Calculated properties

r²SCAN+U run on vanadium pentoxide (P4/nmm, tetragonal) finished: formation energy per atom = -2.29 eV atom⁻¹; vs observed: V2O5 (orthorhombic, Pmmn): formation enthalpy = -1551 kJ/mol (298 K)
r²SCAN run on Sc4CSb2 (I4/mmm, tetragonal) finished: magnetization M = 0.17 Bohr magnetons per atom
r²SCAN run on zinc-blende InP (F-43m) finished: density = 4.70 g/cm^3, energy relative to the most stable decomposition products = -281 meV atom⁻¹, cohesive energy Ec = 3.27 eV atom⁻¹; vs observed: density = 4810 kg/m³ (zincblende, 298 K), cohesive energy = 3.48 eV per atom
r²SCAN+U run on Fe(OH)2F (Cc, monoclinic) finished: max. AM spin splitting = 0.20 eV, mean altermagnetic spin-splitting energy ⟨ΔE⟩ = 0.048 eV, energy gain of the most stable altermagnetic configuration over the lowest non-altermagnetic one = 38.8 meV per magnetic atom
r²SCAN run on LaThTaO6 (Cc, monoclinic) finished: average volume per atom = 14.2 A^3/atom
r²SCAN run on Th3Fe3Sb4 (I-43d, cubic) finished: largest local moment = 2.20 μ_B, saturation magnetisation μ_0M_s = 0.30 T, absolute spin polarisation at the Fermi level = 100 %, energy gain of the FM state over the most stable alternative spin configuration = 32 meV per magnetic atom
HSE run on barium ditelluride (I4/mcm, tetragonal) finished: computed energy band gap = 1.13 eV
r²SCAN+U run on sodium ferrite (C2/c, monoclinic) finished: formation energy per atom = -1.69 eV atom⁻¹; vs observed: NaFeO2 (phase not stated): formation enthalpy = -706.1 kJ/mol, or -1.8296 eV/atom (298.15 K)
r²SCAN run on Zn3Si2S7 (C2221, orthorhombic) finished: magnetization M = 0.00 Bohr magnetons per atom
r²SCAN run on CsInH2 (Cmcm, orthorhombic), spin-unpolarized finished: formation energy per atom = -0.26 eV atom⁻¹
r²SCAN+rVV10 run on MnZrN (P4/nmm, tetragonal) finished: density = 6.93 g/cm^3, cohesive energy Ec = 6.03 eV atom⁻¹, electronic DOS g(EF) = 0.497 per eV per atom
r²SCAN run on ScCo5 (P6/mmm) finished: computed energy band gap = 0.00 eV